Q: What does vdW-DF3-opt2 give for hexagonal Hf<sub>5</sub>Sb<sub>4</sub> (P6<sub>3</sub>/mcm)?
A: The density of states within about 0.4 eV of the Fermi level is 0.569 states/eV per atom.